Ag5Eu in P6/mmm, Hf_Eu center, 1 in 6; PET-OMat-S (machine-learned potential); substitution energy 2.50 eV
AsCeNi in P-6m2, Si_As center, 1 in 8; HSE06 (remark: doubtful: it includes the strain energy of another functional's geometry); substitution energy 0.48 eV
Ba2SrTi3O9 in Cm, Y substituting for Ba, 1 in 4; PBEsol; substitution energy -0.43 eV
BiHfMg in I4/mmm, Mo_Hf center, 1 in 10; r²SCAN; substitution energy 1.22 eV
Al5As5InSb in Pm, Si_As center (site 2 of 5), 1 in 20; mBEEF (remark: doubtful: it includes the strain energy of another functional's geometry); substitution energy 2.00 eV
BaGe7P12 in R-3, Pb_P center (site 1 of 2), 1 in 24; r2SCAN+rVV10; substitution energy 1.39 eV
Al5InP4Sb2 in P3m1, Se_Sb center (next to 1 Al and 3 In), 1 in 6; PET-MAD-S 1.6 (machine-learned potential); substitution energy -1.20 eV
CuLaMg4 in P-62m, Ag_Mg center (next to 2 Cu, 2 La and 8 Mg), 1 in 24; PBEsol; substitution energy -0.22 eV
AuSb3Sn4 in Pmn21, Ga_Sn center (site 1 of 3), 1 in 16; PBEsol; substitution energy -0.07 eV
AgCaZn4 in F-43m, Sr_Ca center, 1 in 4; HSE06; substitution energy 0.38 eV
Hg5O4Br2 in Ibam, Zn substituting for Hg (site 1 of 3), 1 in 20; r²SCAN; substitution energy -2.08 eV
CoSn2 in I4/mcm, Cu substituting for Co, 1 in 8; PET-OMat-S (machine-learned potential); substitution energy 0.26 eV
CdI2-type SiS2 in P-3m1, Mo substituting for Si, 1 in 9; HSE06 (remark: doubtful: it includes the strain energy of another functional's geometry); substitution energy 0.68 eV
filled skutterudite Ru4Sb12Sr, Ge_Sb center, 1 in 24; PBEsol; substitution energy 0.67 eV
AlGaInSb3 in Pm, Zn_Al center (site 2 of 2), 1 in 4; HSE06; substitution energy 0.68 eV
Ba7In3O2 in P2/m, Y substituting for Ba (site 3 of 4), 1 in 14; r²SCAN; substitution energy -0.25 eV
AuGa3Mg3Pd2 in P-62m, In_Mg center, 1 in 9; SevenNet-l3i5 (machine-learned potential); substitution energy 0.56 eV
cadmium sulfide in Cm, In_Cd center (site 6 of 6), 1 in 18; r2SCAN+rVV10 (remark: doubtful); substitution energy 0.94 eV
Al6As5Sb in P-4m2, Be_Al center (site 3 of 3), 1 in 12; MS-PBEl (remark: doubtful: it includes the strain energy of another functional's geometry); substitution energy 0.90 eV
CuNiSiSr in P-6m2, Au_Cu center, 1 in 8; PET-OMAD-S (machine-learned potential); substitution energy -0.22 eV
Hf4InN3 in P63/mmc, P_N center (site 2 of 2), 1 in 18; PBEsol; substitution energy 2.72 eV
CaYB2O6 in R-3, Al substituting for B, 1 in 8; PET-OMat-S (machine-learned potential); substitution energy 0.05 eV
IrNb in Pmma, Ti_Nb center (site 2 of 2), 1 in 12; OFR2 (remark: doubtful: it includes the strain energy of another functional's geometry); substitution energy -0.39 eV
Rb4CuSi2O7 in P-1, N substituting for O (site 3 of 4), 1 in 14; r2SCAN+D4; substitution energy 5.41 eV
CuSbTe in P213, Cl_Te center, 1 in 8; HSE06; substitution energy -0.20 eV
M-type GdTaO4 in C2/c, Au substituting for Ta, 1 in 4; HSE06 (remark: doubtful: it includes the strain energy of another functional's geometry); substitution energy 13.32 eV
Al3Pt2 in P-3m1, Sn_Al center (11-fold site), 1 in 27; MACE-MPA-0 (machine-learned potential); substitution energy 1.35 eV
mitrofanovite Pt3Te4, Lu_Pt center (next to 6 Te), 1 in 21; r²SCAN (remark: doubtful); substitution energy -1.09 eV
Cu2Hf3Zn3 in P-62m, Cd_Cu center, 1 in 6; PBEsol; substitution energy 1.01 eV
Ca3Ir2Si4 in C2/m, Ta_Ca center (8-fold site), 1 in 9; LDA (remark: doubtful: it includes the strain energy of another functional's geometry); substitution energy 2.17 eV
LaPRh in I41md, Y_La center, 1 in 10; PBEsol; substitution energy 0.01 eV
AuIN2Sr4 in R-3m, Se_I center, 1 in 4; r2SCAN+D4 (remark: doubtful: it includes the strain energy of another functional's geometry); substitution energy 1.22 eV